Calculated properties

* CaP2O6 (calcium metaphosphate) (Cc, No. 9), sulfur substituting for oxygen, at (0.32, 0.4, 0.37), Wyckoff 4a: r2SCAN with HSE06 band edges (remark: further charges may be stable) unpaired electrons (charge +2) 0.00, unpaired electrons (charge +1) 1, unpaired electrons (charge 0) 0.00
* Nb2BaO4 (Pbcm, No. 57), vacant oxygen site, Wyckoff position 4d (0.48, 0.65, 0.25): r2SCAN with HSE06 band edges unpaired electrons (charge 0) 0.00, unpaired electrons (charge -1) 1
* LiBO2 (I-42d), Si on B's site: r2SCAN with HSE06 band edges unpaired electrons (charge +1) 0.00, unpaired electrons (charge 0) 1, unpaired electrons (charge -1) 0.00, unpaired electrons (charge -2) 1
* AlAgSiSe4 (I-4, No. 82), antisite selenium on the silicon sublattice: r2SCAN+rVV10 with HSE06 band edges (remark: further charges may be stable) unpaired electrons (charge 0) 0.00, unpaired electrons (charge -1) 1, unpaired electrons (charge -2) 0.00, unpaired electrons (charge -3) 1
* Nb2Ca4O9 (P21/c, No. 14), fluorine substituting for oxygen, 4e site (0.17, 0.17, 0.55): r2SCAN with HSE06 band edges (remark: further charges may be stable) unpaired electrons (charge +1) 0.00, unpaired electrons (charge 0) 1
* InNbO4 (indium niobate) (C2/m, No. 12), niobium self-interstitial: r2SCAN with HSE06 band edges unpaired electrons (charge +5) 0.00, unpaired electrons (charge +4) 1, unpaired electrons (charge +3) 2, unpaired electrons (charge +2) 1, unpaired electrons (charge +1) 0.00, unpaired electrons (charge 0) 1
* ordered Sr0.5Ca0.5O (I41/amd, No. 141), vacant strontium site: r2SCAN with HSE06 band edges unpaired electrons (charge -1) 1, unpaired electrons (charge -2) 0.00
* RuSi4P4 (P1, No. 1), vacant phosphorus site, at (0.16, 0.02, 0.32), Wyckoff 1a: r2SCAN with HSE06 band edges unpaired electrons (charge +1) 0.00, unpaired electrons (charge 0) 1, unpaired electrons (charge -1) 0.00, unpaired electrons (charge -2) 1, unpaired electrons (charge -3) 0.00
* MgHgSn2P4 (I-4), Sb on Sn's site, site 2d at 0 0.5 0.75: r2SCAN+rVV10 with HSE06 band edges unpaired electrons (charge +1) 0.00, unpaired electrons (charge 0) 1
* NaW2O9As (P212121, No. 19), interstitial hydrogen: r2SCAN with HSE06 band edges (remark: further charges may be stable) unpaired electrons (charge +1) 0.00, unpaired electrons (charge 0) 1
* HfZrO4 (P21), Zr vacancy: r2SCAN with HSE06 band edges unpaired electrons (charge +2) 0.00, unpaired electrons (charge +1) 1, unpaired electrons (charge 0) 0.00, unpaired electrons (charge -1) 1, unpaired electrons (charge -2) 0.00, unpaired electrons (charge -4) 0.00
* Bi2Mg2Sr (P-3m1, No. 164), vacant bismuth site: r2SCAN+rVV10 with HSE06 band edges unpaired electrons (charge +1) 0.00, unpaired electrons (charge 0) 1
* monoclinic calcium gallate, nitrogen substituting for oxygen, 4e site (0.14, 0.74, 0.07): r2SCAN with HSE06 band edges unpaired electrons (charge +3) 2, unpaired electrons (charge +2) 1, unpaired electrons (charge +1) 0.00, unpaired electrons (charge 0) 1, unpaired electrons (charge -1) 0.00
* Cu2MoS4 (P-42m), Ta on Mo's site: r2SCAN+rVV10 with HSE06 band edges unpaired electrons (charge 0) 1, unpaired electrons (charge -1) 0.00
* 2H-tungsten diselenide, zinc substituting for tungsten: r2SCAN+rVV10 with HSE06 band edges (remark: further charges may be stable) unpaired electrons (charge +1) 1
* Al2InAs3 (Cc, No. 9), arsenic self-interstitial: r2SCAN+rVV10 with HSE06 band edges (remark: further charges may be stable) unpaired electrons (charge +3) 0.00, unpaired electrons (charge +2) 1, unpaired electrons (charge +1) 0.00, unpaired electrons (charge 0) 1, unpaired electrons (charge -1) 0.00